Simulation summary

TaAl3 (space group I4/mmm), D022 structure, in compression along [100], other stresses relaxed by r2SCAN => lowest phonon frequency at 10% compressive strain (small-supercell wavevectors, translational modes excluded, negative if imaginary) 1.08 THz
zinc sulphide (space group P63mc), wurtzite, uniaxial tension along [0001], all other stress components relaxed by r2SCAN => lowest vibrational frequency of a small supercell strained 12.5% in tension (rigid translations removed, imaginary shown as negative) 1.74 THz
Co (space group P63/mmc), under a constant hydrostatic tension of 2 GPa, in shear on (0001) along [1-100], other stresses relaxed, stress and strain counted from the hydrostatic state by PBEsol => minimum phonon frequency over q-points commensurate with a small supercell at a shear strain of 8.8% (excluding acoustic modes at Γ, imaginary given as negative) 1.59 THz
quicklime (space group Fm-3m), under (111)[11-2] shear, all other stress components relaxed by r2SCAN => minimum phonon frequency over q-points commensurate with a small supercell at a shear strain of 14% (excluding acoustic modes at Γ, imaginary given as negative) 4.12 THz, minimum phonon frequency over q-points commensurate with a small supercell at a shear strain of 17.5% (excluding acoustic modes at Γ, imaginary given as negative) 2.63 THz
TiAl3 (space group I4/mmm), D022 structure, in tension along [001], other stresses relaxed by r2SCAN (remark: past the first instability in r2SCAN) => lowest vibrational frequency of a small supercell strained 22.5% in tension (rigid translations removed, imaginary shown as negative) -1.83 THz
Ru (space group Fm-3m), under a constant hydrostatic pressure of 4 GPa, in tension along [100], other stresses relaxed, stress and strain counted from the hydrostatic state by r2SCAN (remark: past the first instability in r2SCAN) => lowest vibrational frequency of a small supercell strained 7.5% in tension (rigid translations removed, imaginary shown as negative) -0.85 THz, lowest vibrational frequency of a small supercell strained 12.5% in tension (rigid translations removed, imaginary shown as negative) -3.07 THz, lowest vibrational frequency of a small supercell strained 20% in tension (rigid translations removed, imaginary shown as negative) -4.27 THz
silicon dioxide (space group P3121), low-quartz structure, tension ∥ [2-1-10], all other σ_ij = 0 by r2SCAN (remark: past the first instability in r2SCAN) => lowest vibrational frequency of a small supercell strained 30% in tension (rigid translations removed, imaginary shown as negative) -1.56 THz, lowest vibrational frequency of a small supercell strained 32.5% in tension (rigid translations removed, imaginary shown as negative) -1.76 THz
ruthenium monosilicide (space group Pm-3m), under uniaxial compression along [100], all other stress components relaxed by r2SCAN => lowest phonon frequency at 8% compressive strain (small-supercell wavevectors, translational modes excluded, negative if imaginary) 3.17 THz
aluminum arsenide (space group F-43m), under uniaxial strain perpendicular to (111), in-plane lattice parameters fixed by r2SCAN => lowest vibrational frequency of a small supercell strained 15% in tension (rigid translations removed, imaginary shown as negative) 2.61 THz
Ag3Sn (space group Pmmn), D0a, b < c < a, uniaxial tension along [001], other stresses relaxed by r2SCAN => lowest vibrational frequency of a small supercell strained 12.5% in tension (rigid translations removed, imaginary shown as negative) 0.84 THz, lowest vibrational frequency of a small supercell strained 15% in tension (rigid translations removed, imaginary shown as negative) 0.67 THz
zirconium dioxide (space group P21/c), baddeleyite, a < b < c, β = 99°, uniaxial tensile stress along [010] by r2SCAN => lowest vibrational frequency of a small supercell strained 10% in tension (rigid translations removed, imaginary shown as negative) 3.02 THz
Ni2Si (space group Pnma), Co2Si-type structure, axes b < a < c, in tension along [001], other stresses relaxed by r2SCAN => lowest vibrational frequency of a small supercell strained 17.5% in tension (rigid translations removed, imaginary shown as negative) 0.94 THz
GaN (space group F-43m), in tension along [111], other stresses relaxed by r2SCAN => lowest vibrational frequency of a small supercell strained 12.5% in tension (rigid translations removed, imaginary shown as negative) 3.48 THz